Simulation summary

r2SCAN+rVV10 with HSE06 band edges predicts that trigonal Co2AlSi2(11-20) deposited on hexagonal CdS(11-20) (remark: this method failed a lab check: a barrier's change between two metals on one substrate) has an electron barrier height of -0.114 eV and a hole barrier height of 2.31 eV.
r2SCAN+rVV10 with HSE06 band edges predicts that rutile-type IrO2(100) deposited on TiO2(101) (I41/amd) (remark: this method failed a lab check: a barrier's change between two metals on one substrate) has an electron barrier height of 0.723 eV and a hole barrier height of 2.87 eV.
r2SCAN+rVV10 with HSE06 band edges predicts that P63/mmc Zr3Al3C5(0001) on Pnma SrZnO2(001) (remark: this method failed a lab check: a barrier's change between two metals on one substrate) has an electron barrier height of 0.837 eV and a hole barrier height of 3.02 eV.
r2SCAN+rVV10 with HSE06 band edges predicts that hexagonal Mg(10-11) deposited on ferroelectric orthorhombic HfO2(110) (remark: this method failed a lab check: a barrier's change between two metals on one substrate) has an electron barrier height of 1.62 eV and a hole barrier height of 4.42 eV.
r2SCAN with HSE06 band edges predicts that the Ir2Si/Ge(100) interface has an electron barrier height of 0.804 eV and a hole barrier height of -0.152 eV.
r2SCAN+rVV10 with HSE06 band edges gives hexagonal Tc(0001) deposited on orthorhombic K2PtS2(001), fit 2 (remark: this method failed a lab check: a barrier's change between two metals on one substrate) an electron barrier height of 1.86 eV and a hole barrier height of 0.542 eV.
r2SCAN with hybrid band edges predicts that amorphous Ba0.7La0.3O1.15 on GaN (remark: a learned potential made the glass; this method failed a lab check: barrier for electrons) has a conduction band offset (Ba0.7La0.3O1.15 relative to GaN) of 1.23 eV.
r2SCAN with HSE06 band edges predicts that Ru on ZnSe(001) (remark: this method failed a lab check: a barrier's change between two contacts on one III–V crystal; this method failed a lab check: a barrier's change between two nitrides or other such compounds on Si or Ge) has an electron barrier height of 1.56 eV and a hole barrier height of 0.728 eV.
r2SCAN+rVV10 with HSE06 band edges gives face-centered cubic Pt(111) deposited on orthorhombic ThSe2(001), fit 2 (remark: this method failed a lab check: a barrier's change between two metals on one substrate) an electron barrier height of 0.492 eV and a hole barrier height of 0.559 eV.
r2SCAN with HSE06 band edges gives the Be/CdTe(110) interface (remark: this method failed a lab check: a barrier's change between two contacts on one III–V crystal; this method failed a lab check: a barrier's change between two nitrides or other such compounds on Si or Ge) an electron barrier height of 0.0407 eV and a hole barrier height of 1.20 eV.
r2SCAN with HSE06 band edges predicts that TiSi on In2AsP(001) (remark: this method failed a lab check: a barrier's change between two contacts on one III–V crystal; this method failed a lab check: a barrier's change between two nitrides or other such compounds on Si or Ge) has an electron barrier height of 0.0190 eV and a hole barrier height of 0.732 eV.
r2SCAN with HSE06 band edges predicts that CaSi on Si(001) has an electron barrier height of 0.520 eV and a hole barrier height of 0.599 eV.